At the DFT-PBEsol level, randomly placed Si vacancies in NiSi (Pnma) (6.2 per 100 lattice sites, or 12% of the Si sites) (remark: many defects may have changed form on relaxing; a cell changed shape, which a film might not allow) shows a shortest distance from Si to the nearest Si of 2.44 Å, a shortest distance from Si to the nearest Ni of 2.17 Å and a shortest distance from Ni to the nearest Ni of 2.37 Å.

At the transition-state theory on HSE06-D3(BJ)//r²SCAN+rVV10 level, the reaction O-H* + Hf(NMe2)4 → O-Hf(NMe2)3* + HNMe2 (Hf(NMe2)4 = tetrakis(dimethylamido)hafnium) at a full inhibitor layer of bis(dimethylamino)dimethylsilane (bound by SiMe2(NMe2)2 + H* → SiC4H12N* + C2H7N; 1.7 per nm²), less one molecule per cell, on amorphous HfO₂ surface with an OH density of 6.7 nm⁻² (1.19 nm² cell, gas at 10 Pa) (remark: not checked against measurements; one patch of a glass that a learned potential made; other bonds change too; with estimated vibrations) shows a log10 of the rate constant of the reaction from the adsorbed state in s⁻¹ (250 °C) of 10.5, a log10 of the reverse rate constant in s⁻¹ (250 °C) of 11.9 and a log10 of the reaction probability per collision (250 °C) of 0.0.

According to rev-vdW-DF2, CH₃C(C)CH₂* → CH₂C(C)CH₂* + H* on the Al-terminated Al₃Ta(110) surface (remark: this method missed its lab check) has an activation barrier from the adsorbed reactant of 1.32 eV.

According to rev-vdW-DF2//r²SCAN+rVV10, the reaction 1/2 I2(g) → I(surface) on NiAl(110) + 8.7 I/nm² (adsorbed on the bare surface) (0.92 nm² cell) (remark: r2SCAN+rVV10 missed its lab check; a rebuilt layer, which a real surface needn't reach) has a mean reaction energy (from zero up to this coverage) of -1.25 eV and a mean reaction energy (from 4.3 per nm² up to this coverage) of -0.88 eV.

According to ωB97X-D3(BJ), gaseous SiCl2(OH2) (name: aquadichlorosilicon) has a Si-Cl distance (center to ligand) of 2.134 Å, a Si-O distance of 2.103 Å, a Cl-Si-Cl angle of 100 degrees, a smallest Cl-Si-O angle of 87 degrees and a largest Cl-Si-O angle of 88 degrees.

At the r²SCAN+rVV10 level, B₂H₆ on α-quartz SiO₂(0001) with 9.7 geminal silanols per nm² (coverage 0.70 per nm², intact) shows a net Bader charge on the adsorbate of 0.01 e and a vacuum level shift on adsorption of -0.04 eV.

At the r²SCAN+rVV10//rev-vdW-DF2 level, the reaction MoF6(g) + 7/2 SiH3N(CH3)2(g) → MoSi2(s) + 3/2 SiF4(g) + 7/2 CH3NCH2(g) + 7 H2(g) (remark: this method missed its lab check, putting depositions too far uphill) shows an electronic reaction energy of -2.88 eV, a reaction free energy with each gas at 1 bar (200 °C) of -7.90 eV, a reaction free energy with each gas at 1 bar (300 °C) of -8.78 eV and a reaction free energy with each gas at 1 bar (400 °C) of -9.67 eV.

At the DFT-r2SCAN level, a Zn atom (bonded to 4 O; 2.59 Å from the defect) at interstitial H (charge -1; as a hydroxyl; nearest metals Ga at 2.4 Å, Zn at 2.5 Å, Zn at 2.6 Å, Zn at 2.7 Å and Ga at 2.9 Å) in a-InGaZnO (In:Ga:Zn = 1:3:6) (remark: not checked against measurements; a learned potential made the glass; metals trap two of the electrons, and in HSE06 such forms are almost never as stable as charge +1; includes a lasting rearrangement of the glass; without the cell's charged background, about 0.2 eV higher per unit of positive charge; with the core hole its sign may differ) shows an initial-state Zn 1s binding-energy shift (relative to its element's mean in the defect-free film) of 0.36 eV and an initial-state Zn 1s binding-energy shift (relative to the same atom without the defect) of 0.11 eV.